Formula	Space group	Theory	Energy separation between the two highest valence bands [eV]
Pb$_2$LuAl$_3$O$_8$ (lead lutetium aluminum oxide)	Pn$\bar{3}$m	r2SCAN	0.00
K$_2$Pt(CN)$_4$Cl$_2$	P2$_1$/c	r2SCAN	0.08
AgCd2AlSe4	I-42m	r2SCAN+rVV10	0.11
BaCaPa$_2$O$_7$ (barium calcium protactinium oxide)	I$\bar{4}$m2	r2SCAN	0.00
C14H22	P21/c	r2SCAN+rVV10	0.12
Ba2Sr2As2O	I4/mmm	r2SCAN+rVV10	0.00
Ba(OH)2·3H2O	Pnma	r2SCAN+rVV10	0.00
Ca$_5$Ge$_2$As$_6$	Pbam	r2SCAN	0.00
arsenopyrite-type RuSbTe	-	r2SCAN	0.23
ordered CdTe$_{0.2}$S$_{0.8}$	P3m1	r2SCAN+rVV10	0.00
RbZnScF$_6$ (rubidium zinc scandium fluoride)	Imma	r2SCAN	0.63
NaLi$_2$Mg$_2$SbO$_6$	C2/m	r2SCAN	0.06
CaYInCl$_6$ (calcium yttrium indium chloride)	P$\bar{3}$1c	r2SCAN+rVV10	0.33
Pa2N3F	C2/m	r2SCAN	0.21
Lu$_2$Zr$_2$O$_7$ (lutetium zirconium oxide)	C2/m	r2SCAN	0.19
AuAsO$_4$	C2/c	r2SCAN	0.20
Cu$_2$ZnF$_8$ (copper zinc fluoride)	P4/mcc	r2SCAN	0.00
CsKNaCl$_3$ (cesium potassium sodium chloride)	P2$_1$/m	r2SCAN+rVV10	0.00
ZnC$_2$O$_4$·4H$_2$O	P3$_1$21	r2SCAN+rVV10	0.00
LiPr(SO$_4$)$_2$	P2$_1$/c	r2SCAN	0.00
Ba6SnNb4O18	R-3m	r2SCAN	0.00
MgAl$_6$O$_{10}$ (magnesium aluminum oxide)	Cm	r2SCAN	0.67
Tb$_2$ZrSe$_5$ (terbium zirconium selenide)	Pnma	r2SCAN	0.13
Sr$_2$InAlS$_5$ (strontium indium aluminum sulfide)	Cmc2$_1$	r2SCAN	0.00
CaPbGa4O8	Imm2	r2SCAN	0.15
Ir2S3	R-3c	r2SCAN	0.05
Cs-Rb-Au compound Cs$_2$RbAu$_3$	P4/mmm	r2SCAN	0.97
C19H12O2S	P-1	r2SCAN+rVV10	0.70
BiTi$_2$TaO$_8$ (bismuth titanium tantalum oxide)	C2/m	r2SCAN	0.79
NaBa$_2$AlP$_3$ (sodium barium aluminum phosphide)	C2/m	r2SCAN+rVV10	0.29
Cu2InAlS4	I-4	r2SCAN	0.00
RbBeAsO4	Pna21	r2SCAN	0.07